compound, symmetry, method, remark, energy of mixing from PdGeSe3 and PdSiSe3 in the C2/m structure [meV/atom]
Pd₂SiGeSe₆, Cm, LDA, doubtful: it includes the strain energy of another functional's geometry, 1.001